Computed values

Sc6Ga2N [Fm-3m] was studied in r²SCAN, where its calculated density equals 4.16 g/cm^3, its ΔE vs. competing phases equals 67 meV per atom, its cohesive energy Ec equals 4.68 eV atom⁻¹ and its total density of states (TDOS) at EF equals 0.88 per eV per atom.

Within r2SCAN+rVV10, YZr3N4 [Pm-3m] is found to have a calculated density of 6.94 g/cm^3, a ΔE vs. competing phases of 51 meV per atom, a cohesive energy Ec of 7.18 eV atom⁻¹ and a total density of states (TDOS) at EF of 0.27 per eV per atom.